Computed values

Formula & Symmetry & Functional & Result \\
\hline
intermetallic Y2Au6Zn & P-3m1 & r2SCAN & bare conduction-electron plasma energy E_p 5.15 eV; lowest unscreened intraband plasma energy over electric-field directions 4.91 eV; first (lowest) plasmon energy 11.17 eV; −Re(ε)/Im(ε) at a wavelength of 633 nm 1.1; solar absorptance of an opaque sample 29 %; light transmittance τ_v of a 10 nm layer 33 % \\
Y4NiSe3 (yttrium nickel selenide) & Cmmm & r2SCAN & average volume per atom 23.8 Å³ per atom \\